At the MACE-MPA-0 (machine-learned potential) level, Ni₄La₂P₃ (I-4m2, #119) (remark: without LO-TO splitting) shows a top optical phonon of 348 cm-1.
At the MACE-MPA-0 (machine-learned potential) level, TaGaBa₄O₈ (Cmmm, #65) (remark: without LO-TO splitting) shows a top optical phonon of 704 cm-1.
At the HISS level, Ca₇Sb₃O₂ (I4/mmm, #139) (remark: without LO-TO splitting) shows a top optical phonon of 344 cm-1.
According to rVV10, C6H12N4O8Si (P-1) (remark: without LO-TO splitting) has a top optical phonon of 3218 cm-1.
According to PET-OMAD-S (machine-learned potential), GaNb₈ (I4/mmm, #139) (remark: without LO-TO splitting) has a top optical phonon of 195 cm-1.
According to vdW-DF3-opt2, PbCdNaSb (F-43m, #216) (remark: without LO-TO splitting) has a top optical phonon of 132 cm-1.
At the PET-OMat-S (machine-learned potential) level, HfSc₂As₃ (I4/mmm, #139) (remark: without LO-TO splitting) shows a top optical phonon of 244 cm-1.
At the MACE-MPA-0 (machine-learned potential) level, ordered CdSe₀.₁₂₅Te₀.₈₇₅ (R3m, #160) (remark: without LO-TO splitting) shows a top optical phonon of 171 cm-1.
According to PBEsol, kotulskite (palladium monotelluride) (P6₃/mmc, #194) (remark: without LO-TO splitting) has a top optical phonon of 185 cm-1.
At the MACE-MPA-0 (machine-learned potential) level, Zn₅MgS₃Te₃ (P3m1, #156) (remark: without LO-TO splitting) shows a top optical phonon of 340 cm-1.
At the PET-OMat-S (machine-learned potential) level, IrFe₇ (P4/mmm, #123) (remark: without LO-TO splitting) shows a top optical phonon of 290 cm-1.
At the EAM (force field) level, Pt₃Co₃Fe (R3m, #160) (remark: without LO-TO splitting) shows a top optical phonon of 275 cm-1.
According to PET-OMat-S (machine-learned potential), Bi₂VZr₃Ta₃ (P-62m, #189) (remark: without LO-TO splitting) has a top optical phonon of 255 cm-1.
According to MACE-MPA-0 (machine-learned potential), AlNiRu (Cmcm, #63) (remark: without LO-TO splitting) has a top optical phonon of 337 cm-1.
At the PET-MAD-S 1.6 (machine-learned potential) level, CsSiH (P2₁/m, #11) (remark: without LO-TO splitting) shows a top optical phonon of 1974 cm-1.
According to EAM (force field), L10 NiFe (P4/mmm, #123) (at 2 GPa) (remark: without LO-TO splitting) has a top optical phonon of 523 cm-1.